Computed values

[r2SCAN] cubic BN (boron nitride) (F-43m), point defect O(i), q = +1, 1 unpaired spin: nearest-neighbor O–N distance = 1.29 angstrom, k_stretch(O–N) for the nearest N = 52.1 eV/Å², distance between O and its 2 nearest B neighbours = 1.49 angstrom, longitudinal force constant Φ_L(O–B) for the 2 B atoms nearest to O = 9.2 eV/Å²
[HSE06] wurtzite aluminum nitride (P63mc), point defect O(i), q = +1, 1 unpaired spin: nearest-neighbor O–N distance = 1.36 angstrom, k_stretch(O–N) for the nearest N = 36.3 eV/Å², nearest-neighbor O–Al distance = 1.83 angstrom, k_stretch(O–Al) for the nearest Al = 8.8 eV/Å², O–Al distance to the 2nd nearest Al atom = 1.83 angstrom, bond-stretching force constant between oxygen and its 2nd closest aluminum atom = 8.2 eV/Å²
[PBEsol] hexagonal gallium(III) nitride, point defect O(i), q = +1, 1 unpaired spin (remark: from a small supercell, whose images affect the defect strongly): nearest-neighbor O–N distance = 1.35 angstrom, k_stretch(O–N) for the nearest N = 33.5 eV/Å², nearest-neighbor O–Ga distance = 1.93 angstrom, k_stretch(O–Ga) for the nearest Ga = 6.3 eV/Å², O–Ga distance to the 2nd nearest Ga atom = 1.94 angstrom, bond-stretching force constant between oxygen and its 2nd closest gallium atom = 5.8 eV/Å²
[r2SCAN] β-silicon nitride, point defect O(i), charge-neutral: nearest-neighbor O–N distance = 1.52 angstrom, k_stretch(O–N) for the nearest N = 18.4 eV/Å², nearest-neighbor O–Si distance = 1.80 angstrom, k_stretch(O–Si) for the nearest Si = 8.1 eV/Å²